α-cristobalite SiO2(101) with a single-silanol density of 4.9 nm⁻², band of the Ta-O stretch of OH bonded to Ta (mixed with the bend of OH bonded to Ta; the higher in wavenumber of 2 such; one mode per cell) at the reacting site before the step Ta-O-H* + HfCl4 → Ta-O-HfCl3* + HCl (earlier: TaCl5 binds at O-H and loses Cl as HCl, then H2O replaces the grafted group's Cl with OH, releasing HCl (four times)), A_cell = 1.6 nm² by r²SCAN+rVV10 -> average bond length for the stretching mode 1.880 Å, bond-parallel Cartesian force constant k∥ between the two bonded atoms 26.2 eV/Å², contribution of the assigned motion to the band 70 %